Calculated properties

Task: estimate the DFT (PBEsol) result for the band of the Si-P stretch of PH2 bonded to Si (mixed with the skeletal bend at Si bonded to C, P and two Si; skeletal bend at CH bonded to three Si; one mode per cell) at the reacting site after the step PH3(g) → PH2* + H* (at the two atoms of one dimer (bare Si and bare C)) on clean Si(001)-(2×1) surface (2.4 nm² cell) (remark: not checked against measurements; the product may have lower forms; less sure, as it couples to atoms that were held).
Answer: IR band intensity per simulation cell (electric field along the surface normal) 4.7 km/mol

Task: estimate the RPBE//r2SCAN+rVV10 result for the ligand transfer F* + Al(CH3)3 → CH3* + AlF(CH3)2, which hands CH3 to a top Si atom (originally bonded to 3 O and 1 F) on amorphous SiO2 with 4.1 F/nm² (1.45 nm² cell) (remark: r2SCAN+rVV10 missed its lab check on barriers; one patch of a glass that a learned potential made).
Answer: reaction barrier with respect to the adsorbed reactant 0.89 eV, relative energy of the transition state, with the separated reactants as zero 1.13 eV, reverse activation energy from the adsorbed products 1.75 eV and effective barrier including desorption, defined as the largest rise from any state to a later state 1.13 eV

Q: What does r2SCAN meta-GGA give for a Zn atom (bonded to 4 O; 2.37 Å from the defect) at interstitial H (charge -1; as a hydroxyl; nearest metals Zn at 2.4 Å, Zn at 2.4 Å, Ga at 2.5 Å, In at 2.9 Å and Ga at 2.9 Å) in low-density a-InGaZnO4 (ρ = 5.53 g/cm³) (remark: not checked against measurements; a learned potential made the glass; metals trap two of the electrons, and in HSE06 such forms are almost never as stable as charge +1; includes a lasting rearrangement of the glass; without the cell's charged background, about 0.2 eV higher per unit of positive charge; with the core hole its sign may differ)?
A: The initial-state Zn 1s core-level binding energy shift relative to the Zn average in the defect-free film is -0.08 eV and the Zn 1s binding energy shift in the initial-state approximation, relative to the same atom without the defect is -0.48 eV.

Task: estimate the harmonic transition-state theory on rev-vdW-DF2 result for dissociation of adsorbed CH4 into CH3* and H* on Al-terminated Al3Ta(110) (remark: this method missed its lab check on barriers).
Answer: log10 of the forward rate constant in s⁻¹ at 200 °C -5.4, log10 of the forward rate constant in s⁻¹ at 300 °C -2.6, log10 of the forward rate constant in s⁻¹ at 400 °C -0.6, log10(k_rev/s⁻¹) at 300 °C, per site at unit coverages 2.9 and log10 of the reactive sticking coefficient at 300 °C -14.0

Task: estimate the DFT (PBEsol) result for La/W co-substituted Pca2₁ HfO2 (La on 6.25% of cation sites, W on 3.12% of cation sites) (stress-free, one quasi-random Hf29La2WO64 cell, uniform polarization reversal with the polar and spacer layers swapping roles) (remark: not checked against measurements).
Answer: total energy change on polarization reversal with the dopant configuration frozen 2.4 meV per formula unit and half of the polarisation reversal 2P_s along the c-axis 52.2 μC cm⁻²

Q: What does optB88-vdW//rev-vdW-DF2 give for the reaction Ti(CH3CH(CH2)CH3)Cl3* → TiCl3* + CH3CH(CH2)CH3* on Al-terminated Al3Ti(110) (remark: this method puts whole depositions too far uphill)?
A: The energy of reaction with all species adsorbed separately is 0.26 eV.

Q: What does ωB97M-V//ωB97X-D3(BJ) give for the reaction W(CO)2(NH3)(g) → W(CO)(NH3)(g) + CO(g) (remark: not checked against measurements)?
A: The D_0 is 1.86 eV.

Task: estimate the LAK on r2SCAN geometries result for an In atom (with a share of the trapped electrons; neighbours O at 2.14, 2.16, 2.20 and 2.42 Å; nearest metal In at 2.80 Å; 2.84 Å from the defect) at interstitial H (charge -1; as a hydroxyl; nearest metals In at 2.5 Å, In at 2.8 Å, In at 2.8 Å, In at 3.1 Å and In at 3.4 Å) in amorphous In-Zn oxide (In:Zn = 2:1) (remark: such values missed their lab check, which had only other elements; a learned potential made the glass; metals trap two of the electrons, and in HSE06 such forms are almost never as stable as charge +1; includes a lasting rearrangement of the glass).
Answer: ¹¹⁵In nuclear quadrupole coupling constant (C_Q) -332 MHz and η_Q 0.08